In the lab, WC (hexagonal, P-6m2) shows a bulk modulus of 439 GPa. We ran r2SCAN on WC (space group Pm$\bar{3}$m, cubic) and found that its bulk modulus K is 309 GPa.
When Hf$_{15}$MoC$_{16}$ (space group R$\bar{3}$m, rhombohedral) is calculated with r2SCAN, the bulk modulus K is 251 GPa.
We ran r2SCAN on LaHf$_2$N$_4$ (space group Pnma, orthorhombic) and found that its bulk modulus K is 193 GPa.
When cubic Laves phase LaNi$_2$ is calculated with r2SCAN, the bulk modulus K is 110 GPa.
When TiGeO$_4$ (space group I$\bar{4}$m2, tetragonal) is calculated with r2SCAN+rVV10, the bulk modulus K is 208 GPa.
When Ba$_{40}$ZrBi$_{15}$O$_{16}$ (space group I4/mmm, tetragonal) is calculated with r2SCAN+rVV10, the bulk modulus K is 39 GPa.
When Ho$_2$Te$_3$ (space group C2/m, monoclinic) is calculated with r2SCAN+D4, the bulk modulus K is 26 GPa.
We ran r2SCAN+U on NaCaScWO$_6$ (space group P2$_1$, monoclinic) and found that its bulk modulus K is 144 GPa.